DFT results

Q: What does DFT-LDA give for ZrSnO₄ (space group P2₁/c) (remark: doubtful: the cell and its end members may not have kept one structure)?
A: The SnO₂–ZrO₂ mixing energy (Pa3̄ endmembers as reference) is 75.00 meV atom⁻¹.